Calculated properties

Compound; System; Theory; Remark; Result
the aqueous oxidation of the Si-Ge bond of Si(GeH3)2(OH)-GeH3 (a cluster model of SiGe) by H2O2 with HF; 3 further explicit waters, etchant at 1 mol/L, its parts already together, multistep oxidation; LC-ωPBE-D3(BJ)/SMD//B3LYP-D4; this method missed its lab check; "free energy of the pre-reaction complex with respect to the isolated reactants at 25 °C 17.8 kJ mol⁻¹; ΔG‡(TS1) relative to separated reactants (Si–O formation + 2 H transfers, 25 °C) 74.8 kJ mol⁻¹; ΔGIM relative to the sum of the isolated reactants (adduct intermediate, T = 25 °C) 40.9 kJ mol⁻¹; Gibbs free energy change from the separated reactants to the product complex at 25 °C -433.7 kJ mol⁻¹"
aqueous-phase scission of the zinc–selenium bond in Zn(OH)(H₂O)₂-SeH (a molecular model for ZnSe) by HCl; explicit solvation by 3 extra waters, 1 molar etchant in preassociated form, bond from metal to entering group formed first; PBE0-D3(BJ)/SMD//B3LYP-D4; "this method missed its lab check; includes the metal's uptake of water; the metal may hold too few waters"; "free energy of the pre-reaction complex with respect to the isolated reactants at 25 °C -66.1 kJ mol⁻¹; G(TS1) − G(separated reactants) for Zn–Cl formation at 25 °C -43.1 kJ mol⁻¹; Gibbs free energy of the intermediate (bond intact, new non-water ligand on the metal) relative to the separated reactants at 25 °C -81.2 kJ mol⁻¹; Gibbs energy at 25 °C of the second transition state, where the zinc–selenium bond breaks, referenced to infinitely separated reactants -24.0 kJ mol⁻¹; Gibbs free energy change from the separated reactants to the product complex at 25 °C -27.7 kJ mol⁻¹"
the aqueous cleavage of the W-N bond of WO2(OH)-NHWO2OH (a cluster model of the oxidised surface of a nitride of W) by HF2⁻; 3 further explicit waters, etchant at 1 mol/L, a path on which the metal first binds the new group; r²SCAN-D4/SMD//B3LYP-D4; "this method missed its lab check; includes the metal's uptake of water; the metal may hold too few waters; forms with a further bridge, which can be much lower, were left out"; "free energy of the pre-reaction complex with respect to the isolated reactants at 25 °C -62.2 kJ mol⁻¹; ΔG‡(TS1) vs. separated reactants (W–F formation + H transfer, 25 °C) -43.6 kJ mol⁻¹; Gibbs free energy of the intermediate (bond intact, new non-water ligand on the metal) relative to the separated reactants at 25 °C -95.1 kJ mol⁻¹; Gibbs energy at 25 °C of the second transition state, where the tungsten–nitrogen bond breaks, referenced to infinitely separated reactants -70.6 kJ mol⁻¹; Gibbs free energy change from the separated reactants to the product complex at 25 °C -175.3 kJ mol⁻¹"
F⁻ attack on the Si-N bond of SiF₂-NH in the SiF₂NH(SiH₂NH) ring, a silicon nitride cluster model, in water; 3 added explicit waters, c(etchant) = 1 mol/L, along the associative path; PBE0-D3(BJ)/SMD//B3LYP-D4; this method missed its lab check; "free energy of the pre-reaction complex with respect to the isolated reactants at 25 °C 29.7 kJ mol⁻¹; G(TS1) − G(separated reactants) for Si–F formation at 25 °C 34.0 kJ mol⁻¹; Gibbs free energy at 25 °C of adduct intermediate Int1 referenced to the infinitely separated reactants -13.2 kJ mol⁻¹; Gibbs free energy of the second transition state (H transfer) relative to the separated reactants at 25 °C 2.3 kJ mol⁻¹; G_rel of intermediate 2 (adduct, 25 °C, reference: reactants at infinite separation) -4.3 kJ mol⁻¹; ΔG(separated reactants → adduct IM3) at 25 °C -4.7 kJ mol⁻¹"
aqueous oxidation of the Si-H bond of SiH-H on an edge of a ten-atom cage cut from silicon and capped with H, as on a (100) face (a cluster model of silicon) by H2O2 with F⁻; microsolvated by 3 additional waters, 1 M etchant with its components preassociated, oxidation via a stepwise route; ωB97M-V/SMD//B3LYP-D4; this method missed its lab check; "free energy of the pre-reaction complex with respect to the isolated reactants at 25 °C 24.8 kJ mol⁻¹; ΔG‡(TS1) relative to separated reactants (Si–O formation + 2 H transfers, 25 °C) 74.0 kJ mol⁻¹; ΔGIM relative to the sum of the isolated reactants (adduct intermediate, T = 25 °C) 70.5 kJ mol⁻¹; free energy of the second transition state (H–O bond forming, Si–H and O–O bonds breaking, hydrogen transfer) with respect to the isolated reactants at 25 °C 126.6 kJ mol⁻¹; Gibbs free energy change from the separated reactants to the product complex at 25 °C -404.1 kJ mol⁻¹"
Si–N bond cleavage by F⁻ in the silicon nitride cluster model Si(NH₂)₂(OH)-NHSiH₃ in aqueous solution; 6 added explicit waters, c(etchant) = 1 mol/L, along the associative path; PBE0-D3(BJ)/SMD//B3LYP-D4; this method missed its lab check; "free energy of the pre-reaction complex with respect to the isolated reactants at 25 °C 5.8 kJ mol⁻¹; G(TS1) − G(separated reactants) for Si–F formation at 25 °C 30.6 kJ mol⁻¹; Gibbs free energy at 25 °C of adduct intermediate Int1 referenced to the infinitely separated reactants 21.6 kJ mol⁻¹; Gibbs free energy of the second transition state (H transfer) relative to the separated reactants at 25 °C 46.4 kJ mol⁻¹; G_rel of intermediate 2 (adduct, 25 °C, reference: reactants at infinite separation) 46.1 kJ mol⁻¹; Gibbs free energy change from the separated reactants to the product complex at 25 °C -19.7 kJ mol⁻¹"
the aqueous oxidation of the Si-Ge bond of SiH(GeH3)(OH)-GeH3 (a cluster model of SiGe) by H2O2 with F⁻; 3 further explicit waters, etchant at 1 mol/L, its parts already together, multistep oxidation; r²SCAN-D4/SMD//B3LYP-D4; this method missed its lab check; "free energy of the pre-reaction complex with respect to the isolated reactants at 25 °C 4.9 kJ mol⁻¹; ΔG‡(TS1) vs. separated reactants (Si–O formation + H transfer, 25 °C) 51.6 kJ mol⁻¹; ΔGIM relative to the sum of the isolated reactants (adduct intermediate, T = 25 °C) 45.7 kJ mol⁻¹; ΔG_rel(TS2) vs. separated reactants, Ge-O making, Si-Ge and O-O breaking, 2 H transfers, 25 °C 28.6 kJ mol⁻¹; Gibbs free energy change from the separated reactants to the product complex at 25 °C -437.2 kJ mol⁻¹"
the aqueous cleavage of the Sc-O bond of Sc(OH)2(H2O)-OSi(OH)3 (a cluster model of a silicate of Sc) by F⁻; 3 further explicit waters, etchant at 1 mol/L, a path on which the metal first binds the new group; LC-ωPBE-D3(BJ)/SMD//B3LYP-D4; "this method missed its lab check; includes the metal's uptake of water; the metal may hold too few waters; forms with a further bridge, which can be much lower, were left out"; "free energy of the pre-reaction complex with respect to the isolated reactants at 25 °C -32.2 kJ mol⁻¹; G(TS1) − G(separated reactants) for Sc–F formation at 25 °C -5.4 kJ mol⁻¹; Gibbs energy change at 25 °C from the separated reactants to the first intermediate (bond uncleaved, metal bearing a new group other than water) -53.9 kJ mol⁻¹; Gibbs free energy of TS2 (2 H transfers) relative to the separated reactants at 25 °C -26.8 kJ mol⁻¹; Gibbs free energy of the second intermediate (bond intact, new non-water ligand on the metal) relative to the separated reactants at 25 °C -26.2 kJ mol⁻¹; ΔG‡ for Sc-O bond cleavage via TS3 measured from the separated reactants at 25 °C -11.3 kJ mol⁻¹"
acidic Ge–Si hydrolysis (cluster: GeH(SiH₃)(OH)-SiH₃, model for: SiGe, etchant: aq. H₃O⁺); 3 more waters included explicitly, 1 mol dm⁻³ etchant, proceeds directly with no adduct; ωB97M-V/C-PCM//B3LYP-D4; "this method missed its lab check; probably too high, as the hydronium must stay beside the bond"; "free energy of the pre-reaction complex with respect to the isolated reactants at 25 °C 19.1 kJ mol⁻¹; Gibbs free energy change from the separated reactants to the product complex at 25 °C 14.5 kJ mol⁻¹"
the aqueous cleavage of the Si-O bond of Si(OSiH3)F2-OSiH3 (a cluster model of SiO2) by water; 4 further explicit waters, in pure water, associative path; ωB97M-V/SMD//B3LYP-D4; this method missed its lab check; "free energy of the pre-reaction complex with respect to the isolated reactants at 25 °C 26.6 kJ mol⁻¹; G(TS1) − G(separated reactants) for Si–O formation at 25 °C 42.3 kJ mol⁻¹; Gibbs free energy at 25 °C of adduct intermediate Int1 referenced to the infinitely separated reactants 30.0 kJ mol⁻¹; Gibbs free energy of the second transition state (H transfer) relative to the separated reactants at 25 °C 33.8 kJ mol⁻¹; G_rel of intermediate 2 (adduct, 25 °C, reference: reactants at infinite separation) 27.6 kJ mol⁻¹; ΔG(TS3, 2 H transfers) vs. separated reactants at 25 °C 45.2 kJ mol⁻¹"
Si–Si bond cleavage by aqueous NH₂O⁻ at the (100)-like Si(OH)₂-Si edge site of the H-terminated Si10 cage cluster; 3 added explicit waters, c(etchant) = 1 mol/L, along the associative path; ωB97M-V/SMD//B3LYP-D4; this method missed its lab check; "free energy of the pre-reaction complex with respect to the isolated reactants at 25 °C -32.1 kJ mol⁻¹; G(TS1) − G(separated reactants) for Si–O formation at 25 °C 11.6 kJ mol⁻¹; Gibbs free energy at 25 °C of adduct intermediate Int1 referenced to the infinitely separated reactants -14.1 kJ mol⁻¹; Gibbs energy of the 2nd intermediate with respect to the infinitely separated reactants at 25 °C (bond ruptured, new group attached to the centre) -44.4 kJ mol⁻¹; Gibbs free energy change at 25 °C from the isolated reactants to the third transition state (transfer of hydrogen) -15.4 kJ mol⁻¹; Gibbs free energy change from the separated reactants to the product complex at 25 °C -105.1 kJ mol⁻¹"
aqueous reaction of water with the SiGe model cluster GeH₂(SiH₃)-SiH₃ that breaks the Ge–Si bond; 1 further explicit water, in pure water, direct path with no adduct; ωB97M-V/SMD//B3LYP-D4; this method missed its lab check; "free energy of the pre-reaction complex with respect to the isolated reactants at 25 °C 18.1 kJ mol⁻¹; Gibbs energy of activation Δ‡G at 25 °C referenced to the separated reactants (Ge–O bond making, Ge–Si bond breaking, hydrogen transfer) 207.6 kJ mol⁻¹; Gibbs free energy change from the separated reactants to the product complex at 25 °C 26.7 kJ mol⁻¹"
aqueous cleavage of the Si-N bond of SiCl(OH)2-NHSiH3 (a cluster model of nitride with leftover Cl) by water (helped by NH3); 3 added explicit waters, c(etchant) = 1 mol/L, along the associative path; r²SCAN-D4/SMD//B3LYP-D4; this method missed its lab check; "free energy of the pre-reaction complex with respect to the isolated reactants at 25 °C 1.0 kJ mol⁻¹; ΔG‡(TS1) relative to separated reactants (Si–O formation + 2 H transfers, 25 °C) 37.6 kJ mol⁻¹; Gibbs free energy at 25 °C of adduct intermediate Int1 referenced to the infinitely separated reactants 2.6 kJ mol⁻¹; Gibbs free energy of the second transition state (H transfer) relative to the separated reactants at 25 °C 45.8 kJ mol⁻¹; G_rel of intermediate 2 (adduct, 25 °C, reference: reactants at infinite separation) -11.3 kJ mol⁻¹; ΔG(TS3, Si–N cleavage + H transfer) vs. separated reactants at 25 °C 7.5 kJ mol⁻¹"
OH⁻-induced rupture of the Si–F bond of Si(OH)₃-F in aqueous media; 4 added explicit waters, c(etchant) = 1 mol/L, along the associative path; ωB97M-V/C-PCM//B3LYP-D4; this method missed its lab check; "free energy of the pre-reaction complex with respect to the isolated reactants at 25 °C -25.9 kJ mol⁻¹; ΔG‡(TS1) relative to separated reactants (Si–O formation + 2 H transfers, 25 °C) 14.7 kJ mol⁻¹; ΔGIM relative to the sum of the isolated reactants (adduct intermediate, T = 25 °C) -25.3 kJ mol⁻¹; Gibbs energy at 25 °C of the second transition state, where the silicon–fluorine bond breaks, referenced to infinitely separated reactants -5.8 kJ mol⁻¹; Gibbs free energy change from the separated reactants to the product complex at 25 °C -42.6 kJ mol⁻¹"
the aqueous cleavage of the Si-O bond of Si(OSiH3)(OH)2-OSiH3 (a cluster model of SiO2) by H3PO4 with H3O⁺; 3 further explicit waters, etchant at 1 mol/L, its parts already together, associative path; LC-ωPBE-D3(BJ)/SMD//B3LYP-D4; this method missed its lab check; "free energy of the pre-reaction complex with respect to the isolated reactants at 25 °C 28.0 kJ mol⁻¹; G(TS1) − G(separated reactants) for Si–O formation at 25 °C 71.9 kJ mol⁻¹; Gibbs free energy at 25 °C of adduct intermediate Int1 referenced to the infinitely separated reactants 59.4 kJ mol⁻¹; Gibbs free energy of the second transition state (H transfer) relative to the separated reactants at 25 °C 67.0 kJ mol⁻¹; G_rel of intermediate 2 (adduct, 25 °C, reference: reactants at infinite separation) 68.4 kJ mol⁻¹; Gibbs free energy change from the separated reactants to the product complex at 25 °C 42.3 kJ mol⁻¹"
wet-chemical Si-Ge bond oxidation in SiGe (SiH₃-GeH₃ cluster) by aqueous H₂O₂ containing HF; microsolvated by 3 additional waters, 1 M etchant with its components preassociated, oxidation via a stepwise route; LC-ωPBE-D3(BJ)/SMD//B3LYP-D4; this method missed its lab check; "free energy of the pre-reaction complex with respect to the isolated reactants at 25 °C 20.7 kJ mol⁻¹; ΔGIM relative to the sum of the isolated reactants (adduct intermediate, T = 25 °C) 109.1 kJ mol⁻¹; ΔG_rel(TS2) vs. separated reactants, Ge-O making, Si-Ge and O-O breaking, 2 H transfers, 25 °C 147.6 kJ mol⁻¹; Gibbs free energy change from the separated reactants to the product complex at 25 °C -408.1 kJ mol⁻¹"
cleavage of the Si–Si bond in the Si cluster model SiH(SiH₃)₂-SiH₃ by aqueous F⁻; 3 added explicit waters, c(etchant) = 1 mol/L, along the associative path; ωB97M-V/C-PCM//B3LYP-D4; this method missed its lab check; "free energy of the pre-reaction complex with respect to the isolated reactants at 25 °C 36.9 kJ mol⁻¹; Gibbs free energy at 25 °C of adduct intermediate Int1 referenced to the infinitely separated reactants 52.9 kJ mol⁻¹; Gibbs energy of the 2nd intermediate with respect to the infinitely separated reactants at 25 °C (bond ruptured, new group attached to the centre) 102.7 kJ mol⁻¹; G_rel of TS3 (Si–O formation + H transfer, 25 °C, zero at isolated reactants) 103.0 kJ mol⁻¹; Gibbs free energy change from the separated reactants to the product complex at 25 °C -19.5 kJ mol⁻¹"
aqueous-phase Si–C scission by NH₂O⁻ in the SiF₃-CH₂SiH₃ cluster model of SiC or SiCO; 3 added explicit waters, c(etchant) = 1 mol/L, along the associative path; r²SCAN-D4/SMD//B3LYP-D4; this method missed its lab check; "free energy of the pre-reaction complex with respect to the isolated reactants at 25 °C 25.6 kJ mol⁻¹; Gibbs free energy at 25 °C of adduct intermediate Int1 referenced to the infinitely separated reactants -45.7 kJ mol⁻¹; Gibbs energy at 25 °C of the second transition state, where the silicon–oxygen bond forms, referenced to infinitely separated reactants -6.0 kJ mol⁻¹; G_rel of intermediate 2 (adduct, 25 °C, reference: reactants at infinite separation) -16.5 kJ mol⁻¹; ΔG(TS3, 3 H transfers) vs. separated reactants at 25 °C 10.4 kJ mol⁻¹; ΔG(separated reactants → adduct IM3) at 25 °C -13.4 kJ mol⁻¹"
aqueous-phase scission of the silicon–oxygen bond in Si(OH)₂F-OSi(OH)₃ (a molecular model for SiO₂) by H₃PO₄; 3 added explicit waters, c(etchant) = 1 mol/L, along the associative path; r²SCAN-D4/SMD//B3LYP-D4; this method missed its lab check; "free energy of the pre-reaction complex with respect to the isolated reactants at 25 °C -7.7 kJ mol⁻¹; Gibbs free energy at 25 °C of adduct intermediate Int1 referenced to the infinitely separated reactants 10.5 kJ mol⁻¹"
the aqueous cleavage of the Ge-H bond of Ge(GeH3)3-H (a cluster model of germanium) by HF2⁻ with NH4⁺; 3 further explicit waters, etchant at 1 mol/L, its parts already together, direct path with no adduct; PBE0-D3(BJ)/SMD//B3LYP-D4; this method missed its lab check; "free energy of the pre-reaction complex with respect to the isolated reactants at 25 °C 18.2 kJ mol⁻¹; transition-state Gibbs energy with respect to the separated reactants at 25 °C (Ge-F bond forming, Ge-H bond breaking, hydrogen transfer) 132.7 kJ mol⁻¹; Gibbs free energy change from the separated reactants to the product complex at 25 °C 33.5 kJ mol⁻¹"
aqueous Y(OH)F(H₂O)-OY(OH)₂(H₂O) + HF + H₃O⁺ reaction (Y–O cleavage, Y₂O₃ cluster model); explicit solvation by 3 extra waters, 1 molar etchant in preassociated form, bond from metal to entering group formed first; LC-ωPBE-D3(BJ)/SMD//B3LYP-D4; "this method missed its lab check; includes the metal's uptake of water; the metal may hold too few waters; forms with a further bridge, which can be much lower, were left out"; "free energy of the pre-reaction complex with respect to the isolated reactants at 25 °C -194.9 kJ mol⁻¹; Gibbs free energy change from the separated reactants to the product complex at 25 °C -192.6 kJ mol⁻¹"
Si-Si bond oxidation by H₂O₂ with F⁻ ions in aqueous solution, SiH(OH)₂-SiH₃ cluster model of silicon; microsolvated by 3 additional waters, 1 M etchant with its components preassociated, oxidation via a stepwise route; ωB97M-V/C-PCM//B3LYP-D4; this method missed its lab check; "free energy of the pre-reaction complex with respect to the isolated reactants at 25 °C 1.7 kJ mol⁻¹; ΔG‡(TS1) vs. separated reactants (Si–O formation + H transfer, 25 °C) 48.8 kJ mol⁻¹; ΔGIM relative to the sum of the isolated reactants (adduct intermediate, T = 25 °C) 40.9 kJ mol⁻¹; relative Gibbs energy of TS2 at 25 °C (forming Si–O, breaking Si–Si and O–O, 2 H transfers, separated reactants = 0) 57.8 kJ mol⁻¹; Gibbs free energy change from the separated reactants to the product complex at 25 °C -546.9 kJ mol⁻¹"
aqueous-phase Si–C scission by NH₂O⁻ in the Si(OH)F₂-CH₂SiH₃ cluster model of SiC or SiCO; 3 added explicit waters, c(etchant) = 1 mol/L, along the associative path; r²SCAN-D4/SMD//B3LYP-D4; this method missed its lab check; "free energy of the pre-reaction complex with respect to the isolated reactants at 25 °C -36.9 kJ mol⁻¹; Gibbs energy of the first transition state relative to the separated reactants (2 Si-O bonds form and H transfer, 25 °C) 60.3 kJ/mol; ΔGIM relative to the sum of the isolated reactants (adduct intermediate, T = 25 °C) 10.8 kJ mol⁻¹; Gibbs free energy change ΔG on going from the separated reactants to the second TS (Si–C scission and hydrogen transfer) at 25 °C 65.0 kJ mol⁻¹; Gibbs free energy change from the separated reactants to the product complex at 25 °C -121.0 kJ mol⁻¹"
the aqueous cleavage of the Si-O bond of Si(CH3)(OH)2-OSiH3 (a cluster model of a low-k organosilicate) by water (helped by acetic acid); 3 further explicit waters, etchant at 1 mol/L, associative path; r²SCAN-D4/SMD//B3LYP-D4; this method missed its lab check; "free energy of the pre-reaction complex with respect to the isolated reactants at 25 °C 8.7 kJ mol⁻¹; ΔGIM relative to the sum of the isolated reactants (adduct intermediate, T = 25 °C) 66.9 kJ mol⁻¹; Gibbs free energy of TS2 (Si–O bond cleavage with 2 H transfers) relative to the separated reactants at 25 °C 79.6 kJ mol⁻¹; Gibbs free energy change from the separated reactants to the product complex at 25 °C 16.4 kJ mol⁻¹"
aqueous-phase Mo–O bond scission via O-attack of NH₂OH on the MoO₃ model cluster MoO₂(OH)-OMoO₂OH; 3 additional explicit waters, etchant concentration 1 mol/L, via initial coordination of the entering group to the metal; PBE0-D3(BJ)/SMD//B3LYP-D4; "this method missed its lab check; includes the metal's uptake of water; the metal may hold too few waters; forms with a further bridge, which can be much lower, were left out"; "free energy of the pre-reaction complex with respect to the isolated reactants at 25 °C -30.8 kJ mol⁻¹; ΔG‡(TS1) vs. separated reactants (Mo–O formation + H transfer, 25 °C) -22.9 kJ mol⁻¹; Gibbs free energy of the intermediate (bond intact, new non-water ligand on the metal) relative to the separated reactants at 25 °C -33.3 kJ mol⁻¹; Gibbs energy at 25 °C of the second transition state, where the molybdenum–oxygen bond breaks, referenced to infinitely separated reactants 0.9 kJ mol⁻¹; Gibbs free energy change from the separated reactants to the product complex at 25 °C -7.0 kJ mol⁻¹"
aqueous-phase scission of the aluminum–arsenic bond in Al(OH)₂(H₂O)-AsH₂ (a molecular model for AlAs) by HCl; extra explicit H2O: 3, etchant: 1 mol/L, preassociated, pathway: direct, no adduct; ωB97M-V/SMD//B3LYP-D4; "this method missed its lab check; includes the metal's uptake of water; the metal may hold too few waters"; "free energy of the pre-reaction complex with respect to the isolated reactants at 25 °C -25.3 kJ mol⁻¹; Gibbs free energy change from the isolated reactants to the first transition state, which involves hydrogen transfer, at 25 °C 20.5 kJ mol⁻¹; ΔG(separated reactants → intermediate) at 25 °C (bond intact, no new groups on the metal other than aqua ligands) -66.9 kJ mol⁻¹; free-energy barrier height of TS2 vs. free reactants (Al–Cl made, Al–As broken), 25 °C -37.4 kJ mol⁻¹; Gibbs free energy change from the separated reactants to the product complex at 25 °C -98.1 kJ mol⁻¹"
cleavage of the Si–N bond in the silicon nitride model cluster Si(OH)₃-NHSi(OH)₃ by aqueous HF₂⁻ in the presence of NH₄⁺; associative mechanism, 3 additional explicit waters, preformed etchant complex at 1 mol/L; ωB97M-V/SMD//B3LYP-D4; this method missed its lab check; "free energy of the pre-reaction complex with respect to the isolated reactants at 25 °C 5.5 kJ mol⁻¹; G(TS1) − G(separated reactants) for Si–F formation at 25 °C 48.7 kJ mol⁻¹; Gibbs free energy at 25 °C of adduct intermediate Int1 referenced to the infinitely separated reactants 21.5 kJ mol⁻¹; Gibbs free energy of the second transition state (H transfer) relative to the separated reactants at 25 °C 41.2 kJ mol⁻¹; G_rel of intermediate 2 (adduct, 25 °C, reference: reactants at infinite separation) -8.2 kJ mol⁻¹; ΔG‡ for Si-N bond cleavage via TS3 measured from the separated reactants at 25 °C -3.9 kJ mol⁻¹"
aqueous cleavage of the B-O bond of B(OH)2-OPO(OH)2 (a cluster model of borophosphosilicate glass) by H3PO4; 3 added explicit waters, c(etchant) = 1 mol/L, along the associative path; ωB97M-V/C-PCM//B3LYP-D4; this method missed its lab check; "free energy of the pre-reaction complex with respect to the isolated reactants at 25 °C 6.5 kJ mol⁻¹; ΔG‡(TS1) relative to separated reactants (B–O formation + 2 H transfers, 25 °C) 11.1 kJ mol⁻¹; Gibbs free energy at 25 °C of adduct intermediate Int1 referenced to the infinitely separated reactants -14.3 kJ mol⁻¹; Gibbs free energy of the second transition state (H transfer) relative to the separated reactants at 25 °C -7.6 kJ mol⁻¹; G_rel of intermediate 2 (adduct, 25 °C, reference: reactants at infinite separation) -16.1 kJ mol⁻¹; ΔG(TS3, B–O cleavage + H transfer) vs. separated reactants at 25 °C 11.2 kJ mol⁻¹"
NH₃-mediated Si–Ge bond hydrolysis in SiH₃–GeH₃ (SiGe cluster model) in water; 3 more waters included explicitly, 1 mol dm⁻³ etchant, proceeds directly with no adduct; LC-ωPBE-D3(BJ)/SMD//B3LYP-D4; this method missed its lab check; "free energy of the pre-reaction complex with respect to the isolated reactants at 25 °C 28.2 kJ mol⁻¹; Gibbs free energy of the first transition state (Si–O formation, Si–Ge cleavage and H transfer) relative to the separated reactants at 25 °C 74.4 kJ mol⁻¹; G(intermediate) − G(separated reactants) at 25 °C (bond broken, new group on the center) 61.4 kJ mol⁻¹; Gibbs free energy of the second transition state (H transfer) relative to the separated reactants at 25 °C 59.3 kJ mol⁻¹; Gibbs free energy change from the separated reactants to the product complex at 25 °C -33.8 kJ mol⁻¹"
aqueous cleavage of the Si-O bond of Si(OH)-O at a corner of the cube Si8O12, whose other corners bear H (a cluster model of SiO2) by F⁻; 3 added explicit waters, c(etchant) = 1 mol/L, along the associative path; ωB97M-V/SMD//B3LYP-D4; this method missed its lab check; "free energy of the pre-reaction complex with respect to the isolated reactants at 25 °C 19.8 kJ mol⁻¹; G(TS1) − G(separated reactants) for Si–F formation at 25 °C 44.5 kJ mol⁻¹; ΔGIM relative to the sum of the isolated reactants (adduct intermediate, T = 25 °C) 21.6 kJ mol⁻¹"
cleavage of the Ga–O bond of Ga(OH)₂(H₂O)–OSi(OH)₃, a molecular model of gallium silicate, by H₂O₂ in aqueous solution with retention of the O–O linkage; 3 additional explicit waters, etchant concentration 1 mol/L, via initial coordination of the entering group to the metal; PBE0-D3(BJ)/SMD//B3LYP-D4; "this method missed its lab check; includes the metal's uptake of water; the metal may hold too few waters; forms with a further bridge, which can be much lower, were left out"; "free energy of the pre-reaction complex with respect to the isolated reactants at 25 °C -17.2 kJ mol⁻¹; G(TS1) − G(separated reactants) for Ga–O formation at 25 °C 7.8 kJ mol⁻¹; Gibbs energy change at 25 °C from the separated reactants to the first intermediate (bond uncleaved, metal bearing a new group other than water) 3.3 kJ mol⁻¹; Gibbs free energy of TS2 (2 H transfers) relative to the separated reactants at 25 °C 4.8 kJ mol⁻¹; Gibbs free energy of the second intermediate (bond intact, new non-water ligand on the metal) relative to the separated reactants at 25 °C -9.2 kJ mol⁻¹; ΔG(TS3, 2 H transfers) vs. separated reactants at 25 °C 17.5 kJ mol⁻¹"
the aqueous cleavage of the Si-Ge bond of Si(GeH3)(OH)2-GeH3 (a cluster model of SiGe) by OH⁻; 4 further explicit waters, etchant at 1 mol/L, associative path; r²SCAN-D4/SMD//B3LYP-D4; this method missed its lab check; "free energy of the pre-reaction complex with respect to the isolated reactants at 25 °C -26.9 kJ mol⁻¹; G(TS1) − G(separated reactants) for Si–O formation at 25 °C 30.4 kJ mol⁻¹; Gibbs free energy at 25 °C of adduct intermediate Int1 referenced to the infinitely separated reactants 0.8 kJ mol⁻¹; Gibbs energy of the 2nd intermediate with respect to the infinitely separated reactants at 25 °C (bond ruptured, new group attached to the centre) -43.4 kJ mol⁻¹; Gibbs free energy change at 25 °C from the isolated reactants to the third transition state (transfer of hydrogen) -42.3 kJ mol⁻¹; Gibbs free energy change from the separated reactants to the product complex at 25 °C -111.6 kJ mol⁻¹"